LDA on r2SCAN+rVV10 geometries predicts that a free-standing (001) film of 6 cation layers cut from antipolar orthorhombic (Pbca) Hf0.5Zr0.5O2 (indexed on a 10.0 × 5.2 × 5.1 Å cell, Hf and Zr in alternate planes, bare, doped with 1 Ge for Hf per 53 Å² cell, dopants in the second cation layer) (remark: the same calculation in r2SCAN+rVV10 missed its lab check) has a segregation energy from the film's middle (negative if favorable) of -0.495 eV per Ge.